Computed values

monoclinic Ag2HgSiTeSe3 (Cm, monoclinic) was studied in r²SCAN+rVV10, where its volumetric mass density equals 6.36 g/cm3, its formation energy with respect to competing phases equals 51 meV/atom and its cohesive energy per atom equals 3.05 eV atom⁻¹.
orthorhombic NbRu6Al5 (Immm, orthorhombic) was studied in r2SCAN, where its net magnetic moment μ equals 0.00 μ_B/atom.
Within HSE06+D3, tetragonal (NH4)8(TeBr6)3(TeIBr5) (P4mm, tetragonal) is found to have a net magnetic moment μ of 0.00 μ_B/atom.
Within HSE06+D3, rhombohedral HoBiTe3 (R3m, rhombohedral) (remark: 4f moments left out) is found to have a net magnetic moment μ of 0.00 μ_B/atom.
Within r²SCAN+rVV10, PbSbO2Cl (Cmcm) is found to have a formation energy from the elements of -1.51 eV atom⁻¹.
Within r2SCAN, monoclinic PbTi3O7 (P2_1/m, monoclinic) is found to have a V/N of 12.2 Å^3/atom.
Within r²SCAN+rVV10, with faces that a learned potential relaxed and DFT didn't, BaSrPrNbO6 (P-1) is found to have a 5 nm particle formation energy from slabs optimized with a machine learning potential rather than DFT of -3.174 eV atom⁻¹.
Zr2N (P42/mnm) was studied in r2SCAN, where its equilibrium crystal shape (ECS) elongation equals 1.04, its flatness of the minimum-surface-energy crystal shape equals 1, its Wulff area ratio A_{hkl}/A_total for the dominant form equals 42 %, its Wulff-shape surface energy Σγ_hkl A_hkl/ΣA_hkl equals 2.07 J m-2, its E_form (5 nm NP) equals -1.118 eV atom⁻¹ and its Wadell sphericity of the Wulff polyhedron equals 0.95.
Within r2SCAN, hexagonal Y5Ga3 (P6_3/mcm, hexagonal) is found to have a maximum local magnetic moment of 0.08 μB, a magnetization of 0.05 T and an absolute value of the spin polarization at E_F of 1 %.
Sc3Ge4 (Cmcm) was studied in r²SCAN+rVV10, where its equilibrium crystal shape (ECS) elongation equals 1, its flatness of the minimum-surface-energy crystal shape equals 1.007, its Wulff area ratio A_{hkl}/A_total for the dominant form equals 23 %, its Wulff-shape surface energy Σγ_hkl A_hkl/ΣA_hkl equals 1.24 J m-2, its E_form (5 nm NP) equals -0.586 eV atom⁻¹ and its Wadell sphericity of the Wulff polyhedron equals 0.95.
Within r2SCAN, monoclinic Gd2ZrO5 (C2/c, monoclinic) is found to have a maximum local magnetic moment of 6.83 μB, a magnetization of 0.00 T and a min(E_non-FM) − E_FM of -2 meV per magnetic atom.
Within RPBE, the (510) surface of monoclinic Sc5O2 (C2/c, monoclinic) is found to have an E_ad of H using RPBE of -1.12 eV.
Within r²SCAN+rVV10, the (10-14) surface of rhombohedral TlBi2Te4 (R-3m, rhombohedral) is found to have a specific surface energy of 0.32 J m-2.
Within the study of doping limits (r²SCAN, against HSE06's band edges), monoclinic Bi14Mo5O36 (C2, monoclinic) is found to have a p-type Fermi-level pinning energy above the valence-band maximum of 1.64 eV.
Within r2SCAN, the (112) surface of tetragonal CaPtIn5 (P4/mmm, tetragonal) (remark: on (112), nearest to Pt) is found to have a kinetic barrier to dissociation of surface-bound H2 with the r2SCAN meta-GGA of 0.45 eV, an energy barrier for dissociating gaseous H2 on the surface (r²SCAN) of 0.431 eV, a r2SCAN dissociative adsorption energy of H2 (adjacent fragments) of -0.06 eV and a r2SCAN saddle-point energy for H2 dissociation of 0.34 eV.
Within r²SCAN+rVV10, triclinic La7Ta3W4O30 (P-1, triclinic) is found to have a volumetric mass density of 7.91 g/cm3, a formation energy with respect to competing phases of -7 meV/atom and a cohesive energy per atom of 7.24 eV atom⁻¹.